At the r2SCAN with spin–orbit coupling level, conduction electrons in CsCuZrSe3 in Cmcm (remark: The undoped crystal's own electrons and holes change the coefficient by 10 μV/K or more up to 10¹⁹ per cm³ at 600 K and up to 10²⁰ at 900 K, and the second set's often at heavier doping and lower temperature too. Those values hang on the gap, and on giving electrons and holes the same relaxation time. r2SCAN usually makes a gap too narrow. HSE06 gives these bands a gap of 0.95 eV) shows a Seebeck coefficient at 900 K and a carrier concentration of 1e+18 cm⁻³ of -10 uV/K.

According to HSE06 with spin–orbit coupling, valence-band holes in CuGeIrS4 in Imma has a Seebeck coefficient at 900 K and a carrier concentration of 1e+18 cm⁻³ of 748 uV/K, a Seebeck coefficient at 900 K and a carrier concentration of 1e+19 cm⁻³ of 554 uV/K, a Seebeck coefficient at 900 K and a carrier concentration of 1e+20 cm⁻³ of 357 uV/K and a Seebeck coefficient at 900 K and a carrier concentration of 1e+21 cm⁻³ of 176 uV/K.

At the HSE06 with spin–orbit coupling level, holes in Ba8PtSi2O14 in C2/m (remark: The holes are so heavy that they may hop rather than move in bands, which the calculation assumes) shows a Seebeck coefficient at 900 K and a carrier concentration of 1e+21 cm⁻³ of 148 uV/K.

At the HSE06 with spin–orbit coupling level, valence-band holes in Cd2OS in I-42d shows a Seebeck coefficient at 900 K and a carrier concentration of 1e+18 cm⁻³ of 757 uV/K, a Seebeck coefficient at 900 K and a carrier concentration of 1e+19 cm⁻³ of 562 uV/K, a Seebeck coefficient at 900 K and a carrier concentration of 1e+20 cm⁻³ of 368 uV/K and a Seebeck coefficient at 900 K and a carrier concentration of 1e+21 cm⁻³ of 196 uV/K.